| crystal | symmetry | functional | calculated band gap Eg [eV] |
|---|---|---|---|
| CdBeSe2 | Pna2_1, no. 33 | DFT-HSE06 | 2.83 |